HSE06 hybrid DFT gives RbEuSiS4 (P2_12_12_1) a calculated band gap of 1.02 eV.
r2SCAN meta-GGA predicts that RaLaZnAmO5 (Fmmm) has a calculated band gap of 0.44 eV.
HSE06 hybrid DFT predicts that C13H11N3O2Os (P-1) has a calculated band gap of 3.04 eV.
HSE06 hybrid DFT gives Rb2Pb3Cl8 (C2/m) a calculated band gap of 4.36 eV.